Simulation summary

With r2SCAN molecular dynamics, we obtain for the recoil ejection of O from the surface of clean Cu(111) surface after addition of 6.1 O/nm² (one trajectory with 4.79 eV imparted along the outward normal to the topmost atom, O, held to the surface by 3 O-Cu bonds, 0.66 nm² surface cell at 0 K) a peak retarding force on the recoiling oxygen atom of 4.36 eV/Å, an O height change z − z<sub>0</sub> at the peak restoring force of 0.71 Å, a polar ejection angle θ as the O clears the surface of 13 degrees, a lateral translational energy of O upon detachment from the surface of 0.01 eV, a lattice kinetic energy as the departing O atom clears the slab of 0.07 eV and a maximum substrate atom displacement at the moment of O escape of 0.18 Å.